Computed values

Task: estimate the HSE06 result for HCl (Pnma) (under 1.5 GPa).
Answer: theoretical band gap 7.33 eV

Task: estimate the PBEsol+DMFT result for Ca2NbO3 (C2/m).
Answer: theoretical band gap 0.00 eV

Q: What does HSE06 give for Sr2CaIrSe6 (P21/c)?
A: The theoretical band gap is 0.00 eV.

Q: What does PBEsol give for CaMgPt4 (F-43m) (using the CaMgNi4 cell parameters)?
A: The theoretical band gap is 0.00 eV.

Task: estimate the LDA+U result for Hg2CdO3 (Cmc21).
Answer: theoretical band gap 0.00 eV

Task: estimate the OFR2 result for KZrS2 (R-3m).
Answer: theoretical band gap 0.00 eV

Task: estimate the GW (G0W0 from r2SCAN) result for C10H10O4Te2 (P-1) (at 1.5 GPa).
Answer: theoretical band gap 4.34 eV

Q: What does r2SCAN give for NbCo2 (P63/mmc) (+0.8% biaxial strain in the (0001) plane)?
A: The theoretical band gap is 0.00 eV.
Measurements on unstrained NbCo2 (MgCu2 type, Fd-3m) find a band gap of 0 eV (a metal, no gap).